Calculated properties

Formula & Space group & System & Theory & Result \\
\hline
orthorhombic Zr$_2$N$_2$Te & Immm & - & HSE06 hybrid DFT & absorption edge at α = 10 μm⁻¹ 3.165 eV; power reflection coefficient at 589 nm 25.74 %; index of refraction at 589 nm 3.058; optical extinction coefficient at a wavelength of 589 nm 0.066; index of refraction at 193 nm 2.132; optical extinction coefficient at a wavelength of 193 nm 1.648 \\
LaMn2Si2C & P4/mmm & spins ferromagnetic & LDA (VWN) & magnetic moment per atom 0.03 μ_B/atom \\
trigonal Sn$_5$SiGe$_6$ & P3m1 & (0001) plane strained biaxially by -3% & MS-B86bl & density of states N(E) averaged over approximately E$_F$ ± 0.4 eV 0.091 states/eV per atom \\
LiAgCrO4 & I-4 & +1.2% uniaxial strain along [001] & r2SCAN meta-GGA & theoretical band-gap energy 1.67 eV \\